First-principles data

| formula | case | theory | remark | ZPE correction to the TS energy (relative to the gas-phase molecule and the empty glass) [eV] |
|---|---|---|---|---|
| Si₄O₅N₂ with an amorphous structure | reaction Si-O + HCl → Si-Cl + H-O of one molecule with one Si-O bond, site selected for a low-energy activated complex, Si–O distance 1.63 Å, first shell of 3 O and 1 N for the attacked Si and 2 Si for the leaving O, Si–O–Si = 131° | r2SCAN+rVV10 | a learned potential made the glass; rough, as the saddle's unstable mode wasn't resolved; the attacked bond doesn't fully break | 0.08 |
| OSG (SiCOH) with one methyl group per three Si atoms (modeled as Si₃₀C₁₀O₅₅H₃₀) | reaction Si-O + HBr → Si-Br + H-O of one molecule with one Si-O bond, cleavage of one 1.63 Å bond chosen for a low-lying product, between an attacked Si bonded to 3 O and 1 C and a leaving O bridging 2 Si at an angle of 151° | r2SCAN+rVV10 | the glass is a bond-switching model; rough, as the saddle's unstable mode wasn't resolved | 0.10 |
| amorphous SiOCN with 11 at.% H (Si₄₀O₄₀N₁₈C₁₀H₁₄ model) | reaction Si-N + HBr → Si-Br + H-N of one molecule with one Si-N bond, at a 1.75 Å bond chosen for low transition-state and product energies, attacked Si: 2 O + 2 N, leaving N: 3 Si at 125° and 126° to the bond | r2SCAN+rVV10 | the glass is a bond-switching model; the highest of 2 saddles; rough, as the saddle's unstable mode wasn't resolved | 0.14 |
| organosilicate glass (SiCOH) with CH2 as a quarter of its bridges (modelled as Si32C16O48H32) | reaction Si-O + H2S → Si-SH + H-O of one molecule with one Si-O bond, at one 1.63 Å bond picked for a low transition state, with the attacked Si bonded to 3 O and 1 C, and the leaving O to 2 Si at an angle of 138° to the bond | r2SCAN+rVV10 | the glass is a bond-switching model; rough, as the saddle's unstable mode wasn't resolved | 0.13 |